First-principles data

According to HSEsol, vanadium diiodide (VI2) in P-3m1, #164 has a computed energy gap of 3.25 eV.
According to rev-vdW-DF2, MoSSe in P-6m2, #187 (+2.25% shear deformation between [1-100] and [0001]) has a mean NN distance of 2.474 Å, a shortest Se–neighbor distance in the first coordination shell of 2.525 Å and a largest Se–ligand distance in the first coordination shell of 2.527 Å.
According to rev-vdW-DF2, ScAlN2 in R-3m (+1% biaxial strain in the (10-10) plane, other dimensions held) (remark: doubtful) has an electron effective mass of 0.37 m0.
According to GGA-PBEsol, Ti3GeO8 in P3m1, #156 (ε_biax = +2% in the (11-20) plane, all other strains zero) has a mean in-plane stress (negative in compression) of 3.989 GPa.
At the GGA-PBE level, Y2VCrO6 in P4/mmm, #123 (lattice parameters set to Nd2VCrO6 values) shows a mean NN distance of 2.079 Å and a mean Y-site bond distance (CN = 12) of 2.731 Å.
According to GGA-PBEsol, W2Nb3 in Fmmm, #69 (+2% equibiaxial strain in (001)) has a cell volume per atom of 16.9 Å3/atom.
At the GGA-PBE level, PdNiSi2 in P21/m, #11 (-1% equibiaxial strain in (001)) shows a cell volume per atom of 13.6 Å3/atom.
According to PET-MAD-S 1.6 (machine-learned potential), MgZn3O4 in P3m1, #156 (+3% equibiaxial strain in (0001)) has an E(ε) − E(0) of 13.20 meV per atom and a mean in-plane stress (negative in compression) of 5.614 GPa.